Calculated properties

crystal & space group & system & functional & remark & result \\
\hline
Sr2Ga2Bi & Cmmm, orthorhombic & +2% (001) biaxial strain & r²SCAN & - & density of states within about 0.2 eV of the Fermi level 0.524 states/eV per atom; energy relative to the unstrained cell 5.703 meV/atom; mean in-plane stress, positive in tension 1.499 GPa \\
CoTi2Te4 & C2/m, monoclinic & - & r²SCAN & - & density of states within about 0.2 eV of the Fermi level 0.744 states/eV per atom; shear modulus (Hill average) 44.32 GPa; Young's modulus (Hill average) 109.8 GPa; Poisson's ratio (Hill average) 0.239; longitudinal speed of sound in a polycrystal 4.287 km/s; transverse speed of sound in a polycrystal 2.510 km/s \\
RbTlRuF6 & F-43m, cubic & in the KTlRuF6 lattice & GGA-PBEsol & doubtful: the average over energy may be far from the value at the Fermi level itself, and can even change the other way & density of states within about 0.2 eV of the Fermi level 0.870 states/eV per atom \\
Ti3Mo4 & I4/mmm, tetragonal & pressurized to 10 GPa & vdW-DF2 & - & density of states within about 0.2 eV of the Fermi level 1.140 states/eV per atom \\
Nb2SiC & P6_3/mmc, hexagonal & -1% (0001) biaxial strain & WC & - & density of states within about 0.2 eV of the Fermi level 0.362 states/eV per atom \\
Ta7Co & Pm-3, cubic & +1.5% (001) biaxial strain & HSE & - & density of states within about 0.2 eV of the Fermi level 0.593 states/eV per atom \\
Mn3Fe3Co2Ni2 & P4mm, tetragonal & -0.75% (001) biaxial strain & GGA-PBEsol & doubtful & density of states within about 0.2 eV of the Fermi level 1.350 states/eV per atom; spin polarisation near the Fermi level 19.37 %; largest spin moment on one atom 2.225 μB; energy relative to the unstrained cell 0.715 meV/atom; mean in-plane stress, positive in tension -2.009 GPa \\
Zr2W3Ni & C2 & at 8 GPa & WC & - & density of states within about 0.2 eV of the Fermi level 0.973 states/eV per atom \\
UPt & Cmcm, orthorhombic & +3.6% (001) biaxial strain & WC & - & density of states within about 0.2 eV of the Fermi level 2.194 states/eV per atom; mean Fermi velocity 1.528 10⁵ m/s; spin polarisation near the Fermi level 23.62 % \\
ScTiPbN & P-3m1 & - & LDA (VWN) & - & density of states within about 0.2 eV of the Fermi level 0.474 states/eV per atom \\
ordered Zr0.5Ti1.5BiP & P3m1, trigonal & - & HSE12s & - & density of states within about 0.2 eV of the Fermi level 0.277 states/eV per atom \\
Hf2MnRh & P4/mmm, tetragonal & - & rSCAN & - & density of states within about 0.2 eV of the Fermi level 0.260 states/eV per atom \\